crystal, case, functional, remark, result
low-density amorphous structure of InGaZnO4 at 5.53 grams per cubic centimetre, "Ga atom (bonded to 5 O; 3.76 Å from the defect) at an O vacancy holding one H (charge +1; as H on metal; the missing O was bonded to 1 Ga and 3 Zn; nearest metals Ga at 1.9 Å, Zn at 2.1 Å, Zn at 2.7 Å, Zn at 3.3 Å and Zn at 3.4 Å)", r2SCAN, such values missed their lab check; a learned potential made the glass, quadrupole coupling C_Q of ⁷¹Ga -11.0 MHz; field-gradient asymmetry η 0.38
(101) face of low cristobalite (SiO2) bearing 4.9 Cl atoms per nm², "etch step (*O)3SiCl + HF(g) + NH3(g) → (*O)3SiF + HCl(g) + NH3(g) (HF replacing Cl, with NH3 as the proton's relay), 1.63 nm² supercell", transition-state theory on RPBE//r2SCAN+rVV10, r2SCAN+rVV10 missed its lab check on barriers; the products lie above the transition state, "log10 of the rate constant of crossing the barrier in s⁻¹ (from the adsorbed state, 25 °C) 3.3"